Computed values

We ran GGA-PBEsol on a neutral indium-on-copper antisite defect (site 4 of 4) in InCu3Ag (P-1, #2) (30-atom cell, from the pure elements) and found that its formation energy is 0.36 eV.
When InRu4Sc5 (P4/mmm, #123) is calculated with r²SCAN, the enthalpy of formation is -0.63 eV atom⁻¹.
When Zr2Pd9Al (P4/mmm) is calculated with r2SCAN+SOC, the DOS within ~0.4 eV of EF is 0.304 states/eV per atom.
When the (010) surface of CaPb2Te3 (Immm) (12.8 Å film) is calculated with SevenNet-0 (machine-learned potential), the surface energy σ is 0.17 J m-2.
We ran r²SCAN on GaAu2Mg3Ca2 (Cm, #8) and found that its a is 10.45 Å, its b-axis length is 4.381 Å and its lattice parameter c is 7.929 Å.
When the (010) surface plane of Nb7Ta2 (C2/m, #12) (7.0 Å film) is calculated with r²SCAN, the mean nearest-neighbour distance is 2.796 Å, the separation of the film's two opposite outermost atomic planes is 4.612 Å and the minimum nearest-neighbour distance is 2.783 Å.
We ran GGA-PBEsol on Sn2InPd2Au (P-3m1, #164) and found that its V/N is 19.4 A^3/atom.
We ran r²SCAN on palladium-site indium (site 2 of 3) in Al3Pd4La2Si (P-4m2, #115) (1 in 16) and found that its DOS within ~0.4 eV of EF is 0.571 states/eV per atom.